Computed values

tin(IV) oxide (space group No. 164); r²SCAN+rVV10, averaged at 300 K; avg. m_h*: 3.09 m₀
TiSnO4 (space group Cmmm); r²SCAN+rVV10, averaged at 300 K; avg. m_h*: 1.70 m₀
zinc-blende magnesium telluride; r²SCAN, averaged at 300 K, over all directions; avg. m_h*: 0.98 m₀
Cl6Cs2NaSb double perovskite (space group No. 225); r²SCAN+rVV10, averaged at 300 K; avg. m_h*: 2.48 m₀